Calculated properties

We ran DFT-r2SCAN on AuCl [#141] and found that its atomic volume is 25.7 Å3/atom.